Calculated properties

Within HISS, a near-interface V_Si for SiO2 on polar-face 4H-SiC (model 3) (0.6 Å into the 4H-SiC from interface 1, the Si face, (0001), of 4H-SiC against SiO2, at a site bonded to 3 C + 1 O) (remark: one site in one model; a metastable level in HSE06; includes a wider rearrangement of the stack; the same calculation in HSE06 missed its lab check) is found to have an ε(-1/-2) − E_VBM, 4H-SiC of 2.46 eV.